compound  space group  case  functional  remark  result
bare Cu(111)  -  C atom (bonded to H, N and 2 C; one of 2 alike) of intact adsorbed SiH3(NiPr2), coverage 1.14 per nm²  r2SCAN on r2SCAN+rVV10 geometries  at best metastable, as a reacted form is lower  Bader charge of C (ground state) 0.41 e
bare monoclinic HfO2(-111)  -  C atom (bonded to 3 H and In; C-In 2.16 Å) of intact adsorbed InMe3, coverage 0.76 per nm²  r2SCAN on r2SCAN+rVV10 geometries  -  Bader charge of C (ground state) -0.38 e; Bader charge of C (with the core hole, counting its charge) -1.19 e; adsorbate's gain of Bader electrons with the core hole (which overstates the charge transfer) 0.12
a-Si₃N₄ surface at coverages of 4.3 nm⁻² for NH₂ and 4.3 nm⁻² for NH  -  C atom (in C4H8O; bonded to 3 H and C) of reacted butanal (inserted into a surface Si-N bond), coverage 0.86 × 10¹⁴ cm⁻²  r2SCAN on r2SCAN+rVV10 geometries  one small patch, and a learned potential made the glass; the surface is metastable, as it has a lower form; other products may be lower  Bader charge of C (ground state) 0.10 e; Bader charge of C (with the core hole, counting its charge) -1.12 e; adsorbate's gain of Bader electrons with the core hole (which overstates the charge transfer) 0.12
Ru(0001) with a quarter monolayer of atomic oxygen adsorbed at hcp hollows in a (2×2) arrangement  -  C atom (bonded to 3 H and Hf, and to Ru of the surface) of intact adsorbed HfCp2Me2, coverage 0.99 × 10¹⁴ cm⁻²  r2SCAN on r2SCAN+rVV10 geometries  at best metastable, as a reacted form is lower  Bader charge of C (ground state) -0.47 e; Bader charge of C (with the core hole, counting its charge) -1.29 e; adsorbate's gain of Bader electrons with the core hole (which overstates the charge transfer) 0.59
pristine p(2×2)-reconstructed Si(100) with buckled dimers  -  C atom (bonded to O and Cr, and to Si of the surface) of intact adsorbed Cr(CO)6, coverage 0.85 × 10¹⁴ cm⁻²  r2SCAN on r2SCAN+rVV10 geometries  -  Bader charge of C (ground state) -0.05 e
α-cristobalite SiO₂(101) surface with 4.9 single silanol groups per nm²  -  C atom (in a molecule with no bond to the surface; bonded to 2 O and C) of intact adsorbed acetic acid, coverage 0.61 × 10¹⁴ cm⁻²  r2SCAN on r2SCAN+rVV10 geometries  less sure, as electrons probably drifted into a level that the hole pulls down  Bader charge of C (with the core hole, counting its charge) 0.50 e; adsorbate's gain of Bader electrons with the core hole (which overstates the charge transfer) 0.11
4H-SiC  P6₃mc  vacant C site, 4H polytype, charge -2, on the C site with 4 Si at 1.89 Å, atom: C with 4 Si at 1.85 to 2.14 Å, 3.0 Å from the defect  r2SCAN  the vacancy's electrons may be shared out unevenly  Bader charge of C (ground state) -2.64 e; change in the Bader charge of C (from the perfect crystal) 0.09 e
Mo(110), with half a layer of O in threefold hollows (2×1)  -  C atom (in C5H7O2; bonded to H and 2 C) of reacted acetylacetone (enol) (split into C5H7O2 (on Mo) and H (on Mo)), coverage 0.89 per nm²  r2SCAN on r2SCAN+rVV10 geometries  other products may be lower  Bader charge of C (ground state) 0.00 e; Bader charge of C (with the core hole, counting its charge) -1.27 e; adsorbate's gain of Bader electrons with the core hole (which overstates the charge transfer) 0.85
clean (100)-oriented TiN surface  -  C atom (bonded to H, O and 2 C) of intact adsorbed iPrOH, coverage 0.86 × 10¹⁴ cm⁻²  r2SCAN on r2SCAN+rVV10 geometries  -  Bader charge of C (ground state) 0.47 e
clean amorphous InGaZnO₄  -  C atom (bonded to O and W; one of 5 alike) of intact adsorbed W(CO)6, coverage 0.86 × 10¹⁴ cm⁻²  r2SCAN on r2SCAN+rVV10 geometries  one small patch, and a learned potential made the glass; a bond of the surface opens; less sure, as electrons probably drifted into a level that the hole pulls down  Bader charge of C (with the core hole, counting its charge) 0.33 e; adsorbate's gain of Bader electrons with the core hole (which overstates the charge transfer) 0.29
hydroxylated α-Al2O3(0001), with 15.3 bridging OH per nm²  -  C atom (bonded to 2 H, N and C; one of 4 alike) of intact adsorbed Zr(NEtMe)4, coverage 0.73 per nm²  r2SCAN on r2SCAN+rVV10 geometries  -  Bader charge of C (ground state) 0.45 e; Bader charge of C (with the core hole, counting its charge) -0.70 e; adsorbate's gain of Bader electrons with the core hole (which overstates the charge transfer) 0.08; range of the initial-state C 1s shifts over the like atoms (highest less lowest) 0.32 eV
gaseous (hexafluoroacetylacetonato)(vinyltrimethylsilane)copper (Cu(hfac)(vtms))  -  C atom (bonded to O and 2 C; one of 2 alike), isolated molecule  r2SCAN on r2SCAN+rVV10 geometries  -  Bader charge of C (ground state) 0.88 e; Bader charge of C (with the core hole, counting its charge) -0.26 e
(2×1)-reconstructed Si₀.₅Ge₀.₅(100) with each dimer atom capped by a single H  -  C atom (in C5H9O2; bonded to H, O and 2 C) of reacted acetylacetone (enol) (turned into C5H9O2 (with H from the slab, on Si)), coverage 0.82 × 10¹⁴ cm⁻²  r2SCAN on r2SCAN+rVV10 geometries  one random arrangement of the alloy; other products may be lower  Bader charge of C (ground state) 0.47 e; Bader charge of C (with the core hole, counting its charge) -0.62 e; adsorbate's gain of Bader electrons with the core hole (which overstates the charge transfer) 0.17
(001)-oriented anatase TiO₂ after surface hydroxylation (4.7 × 10¹⁴ terminal OH groups/cm²)  -  C atom (bonded to 3 H and N; one of 2 alike) of intact adsorbed SiMe3(NMe2), coverage 0.78 × 10¹⁴ cm⁻²  r2SCAN on r2SCAN+rVV10 geometries  the real surface's full reconstruction is left out; at best metastable, as a reacted form is lower  Bader charge of C (ground state) 0.33 e; Bader charge of C (with the core hole, counting its charge) -0.79 e; adsorbate's gain of Bader electrons with the core hole (which overstates the charge transfer) 0.14
Ge(100)-(2×1) with every dimer capped by one OH and one H, the OH groups aligned on one side of the row  -  C atom (in C9H24HfN3; bonded to 3 H and N; one of 3 alike) of the adsorbed product of the step O-H* + Hf(NEtMe)4 → O-Hf(NEtMe)3* + HNEtMe, coverage 0.78 × 10¹⁴ cm⁻²  r2SCAN on r2SCAN+rVV10 geometries  the product may have lower forms  Bader charge of C (ground state) 0.40 e; Bader charge of C (with the core hole, counting its charge) -0.73 e; adsorbate's gain of Bader electrons with the core hole (which overstates the charge transfer) 0.12; range of the initial-state C 1s shifts over the like atoms (highest less lowest) 0.08 eV
gaseous bis(tert-butyl)tellurium (Te(tBu)2)  -  C atom (bonded to 3 C and Te; one of 2 alike), molecule in vacuo  r2SCAN on r2SCAN+rVV10 geometries  -  Bader charge of C (ground state) -0.16 e; Bader charge of C (with the core hole, counting its charge) -1.08 e
gaseous N,N'-di-tert-butylacetamidine (HtBu-amd)  -  C atom (bonded to N and 3 C; C-N 1.46 Å, C-C 1.53 to 1.54 Å), isolated molecule  r2SCAN on r2SCAN+rVV10 geometries  -  Bader charge of C (ground state) 0.45 e; Bader charge of C (with the core hole, counting its charge) -0.67 e
bare CoSi2(111), ending in a Si-Co-Si trilayer  -  C atom (bonded to 2 H, N and C; one of 4 alike) of intact adsorbed Hf(NEtMe)4, coverage 0.91 per nm²  r2SCAN on r2SCAN+rVV10 geometries  -  Bader charge of C (ground state) 0.45 e; range of the initial-state C 1s shifts over the like atoms (highest less lowest) 0.11 eV
clean (110)-oriented RuAl surface  -  C atom (in C12H13Ru; bonded to H, 2 C and Ru, and to Ru of the surface) of reacted (benzene)(1,3-cyclohexadiene)ruthenium (split into C12H13Ru (on Al and Ru) and H (on Ru)), coverage 1.00 × 10¹⁴ cm⁻²  r2SCAN on r2SCAN+rVV10 geometries  other products may be lower  Bader charge of C (ground state) -0.34 e; Bader charge of C (with the core hole, counting its charge) -1.22 e; adsorbate's gain of Bader electrons with the core hole (which overstates the charge transfer) 0.87
clean (110)-oriented NiAl surface  -  C atom (bonded to H and 2 C; one of 4 alike) of intact adsorbed benzotriazole, coverage 1.08 × 10¹⁴ cm⁻²  r2SCAN on r2SCAN+rVV10 geometries  -  Bader charge of C (ground state) 0.01 e; Bader charge of C (with the core hole, counting its charge) -1.27 e; adsorbate's gain of Bader electrons with the core hole (which overstates the charge transfer) 0.94; range of the initial-state C 1s shifts over the like atoms (highest less lowest) 0.26 eV
adsorbate-free W(110)  -  C atom (in C3H9Si; bonded to 3 H and Si) of reacted SiMe3Cl (split into C3H9Si (on W) and Cl (on W)), coverage 0.88 × 10¹⁴ cm⁻²  r2SCAN on r2SCAN+rVV10 geometries  other products may be lower  Bader charge of C (ground state) -0.74 e; Bader charge of C (with the core hole, counting its charge) -1.40 e; adsorbate's gain of Bader electrons with the core hole (which overstates the charge transfer) 0.59
adsorbate-free Ir(111)  -  C atom (bonded to 3 H and C) of intact adsorbed acetic acid, coverage 0.98 × 10¹⁴ cm⁻²  r2SCAN on r2SCAN+rVV10 geometries  the hole is probably overscreened in this small cell; a charge-transfer final state, so the main line may lie higher  Bader charge of C (with the core hole, counting its charge) -1.12 e; adsorbate's gain of Bader electrons with the core hole (which overstates the charge transfer) 0.46
hydroxylated monoclinic ZrO2(-111), with 4.5 bridging OH per nm²  -  C atom (in C6H17N2OZr; bonded to 2 H, N and C; one of 2 alike) of the adsorbed product of the step O-Zr(NEtMe)3* + H2O → O-Zr(NEtMe)2(OH)* + HNEtMe (earlier: Zr(NEtMe)4 binds at O-H and loses NEtMe as HNEtMe), coverage 0.75 per nm²  r2SCAN on r2SCAN+rVV10 geometries  the product may have lower forms  Bader charge of C (ground state) 0.42 e; Bader charge of C (with the core hole, counting its charge) -0.71 e; adsorbate's gain of Bader electrons with the core hole (which overstates the charge transfer) 0.16; range of the initial-state C 1s shifts over the like atoms (highest less lowest) 0.25 eV
gaseous diethoxy(methyl)silane (SiHMe(OEt)2)  -  C atom (bonded to 3 H and C; one of 2 alike), isolated molecule  r2SCAN on r2SCAN+rVV10 geometries  -  Bader charge of C (ground state) 0.07 e; Bader charge of C (with the core hole, counting its charge) -1.11 e
bare GaAs(110)  -  C atom (in C2H5Zn; bonded to 3 H and C) of reacted ZnEt2 (split into C2H5Zn (on As) and C2H5 (on Ga)), coverage 0.74 per nm²  r2SCAN on r2SCAN+rVV10 geometries  other products may be lower  Bader charge of C (ground state) 0.10 e; Bader charge of C (with the core hole, counting its charge) -1.07 e; adsorbate's gain of Bader electrons with the core hole (which overstates the charge transfer) 0.19
adsorbate-free Rh(111)  -  C atom (in C8H10O2Ru; bonded to 3 C and Ru; one of 2 alike) of the adsorbed product of the step Ru(dmbd)(CO)3 → Ru(dmbd)(CO)2* + CO* (dmbd = 2,3-dimethylbutadiene), coverage 1.01 × 10¹⁴ cm⁻²  r2SCAN on r2SCAN+rVV10 geometries  the product may have lower forms; a charge-transfer final state, so the main line may lie higher  Bader charge of C (with the core hole, counting its charge) -1.21 e; adsorbate's gain of Bader electrons with the core hole (which overstates the charge transfer) 0.84